Calculated properties

Q: What does HSE06 (partly with r2SCAN force constants) + T-matrix and Boltzmann transport give for As(Ge) in diamond-cubic germanium (charge +1, defect conc. 1E20 cm-3, w/o free-carrier scattering) (remark: the same calculation in r2SCAN missed its lab check on dopants that give free carriers)?
A: The mean defect-induced phonon scattering rate at 0.5 THz is 0.00056 ns⁻¹, the mean defect-induced phonon scattering rate at 1 THz is 0.012 ns⁻¹, the mean defect-induced phonon scattering rate at 1.5 THz is 0.10 ns⁻¹, the mean defect-induced phonon scattering rate at 2 THz is 1.5 ns⁻¹, the mean defect-induced phonon scattering rate at 3 THz is 3.2 ns⁻¹ and the mean defect-induced phonon scattering rate at 4 THz is 0.97 ns⁻¹.

Q: What does ωB97M-V//ωB97X-D3(BJ) give for the ligand redistribution SiCl4(g) + SiH(CH3)3(g) → SiHCl3(g) + SiCl(CH3)3(g) (remark: not checked against measurements)?
A: The ΔHr(T = 298 K) is -27.8 kJ/mol, the Gibbs free energy of reaction at 100 °C and 1 bar is -33.0 kJ/mol, the Gibbs free energy of reaction at 200 °C and 1 bar is -34.4 kJ/mol, the Gibbs free energy of reaction at 300 °C and 1 bar is -35.8 kJ/mol and the Gibbs free energy of reaction at 400 °C and 1 bar is -37.3 kJ/mol.

Q: What does RPBE//r2SCAN+rVV10 give for the etch step (*Ge)(*GeF)(*Si)SiF + H(g) → (*Ge)(*Si)SiHF + *GeF• (H• breaking the Si-Ge dimer bond, from the Si side) on Si0.5Ge0.5(100) 2×1 with a single F bonded to each dimer atom (four-coordinate silicon site, initial bond distances 1.59 Å to fluorine, 2.36 Å to silicon, 2.39 and 2.47 Å to germanium, 1.22 nm² cell) (remark: not checked against measurements; one random arrangement of the alloy)?
A: The reaction energy ΔEr from the isolated reactants to the product is -1.60 eV.

Q: What does harmonic transition-state theory on RPBE//rev-vdW-DF2 give for SiBrN(CH3)2(ads) → SiN(CH3)2(ads) + Br(ads) on Si-terminated C54-phase TiSi2(111)?
A: The log10 kf(200 °C) in s⁻¹ is 10.6, the log10 kf(300 °C) in s⁻¹ is 11.1, the log10 kf(400 °C) in s⁻¹ is 11.5 and the lg(k_rev/s⁻¹) at 300 °C, site-normalised, unit coverages is 11.6.

Task: estimate the r2SCAN+rVV10//rev-vdW-DF2 result for MoH2Cp2 adsorbed on Mo(110) precovered with 11.4 NH per nm² (periodic surface cell of 1.75 square nanometres) (remark: the same calculation in rev-vdW-DF2 missed its lab check on clean surfaces; it may split as it lands).
Answer: binding energy to the surface (negative if bound) -0.94 eV

Q: What does transition-state theory with Eckart tunneling on r2SCAN-D4//ωB97X-D3(BJ) give for the gas-phase abstraction Cu(iPr-amd) + CH3 → Cu(CH3CH(CH3)NC(CH2)NCH(CH3)CH3) + CH4 (iPr-amd: N,N'-diisopropylacetamidinate) (remark: not checked against measurements)?
A: The log10 k at 100 °C (high-pressure limit, k in cm³ molecule⁻¹ s⁻¹) is -16.4, the log10 k at 200 °C (high-pressure limit, k in cm³ molecule⁻¹ s⁻¹) is -15.9, the log10 k at 300 °C (high-pressure limit, k in cm³ molecule⁻¹ s⁻¹) is -15.5 and the log10 k at 400 °C (high-pressure limit, k in cm³ molecule⁻¹ s⁻¹) is -15.2.

Q: What does PBEsol give for perovskite SrTiO3 with 1 Mg for Ti and 1 W for Ti in 4 formula units (lowest arrangement found, stress-free, space group P-1, pseudocubic axes a ≤ b ≤ c) (remark: not checked against measurements)?
A: The unit-cell dimension a is 3.906 Å, the b-axis lattice constant is 3.912 Å, the length of lattice vector c is 3.943 Å, the formula-unit volume is 60.25 Å^3, the average cation–anion–cation bond angle between linked octahedra is 168.4 degrees and the greatest deviation of any interaxial angle from 90° is 0.2 degrees.

Task: estimate the HSE06 result for Li2IrGa (No. 216) (r2SCAN-optimized geometry).
Answer: average Fermi velocity 10.6 ×10⁵ m/s